K2Na2HgAs2 [R-3m, no. 166], (0001) facet, 9.4 Å thick layer
functional: PBEsol
CBM depth below vacuum: 1.35 eV

KLi2Sb [Pmmn], (010) surface, 14.0 Å film
functional: HSE06
CBM depth below vacuum: 1.77 eV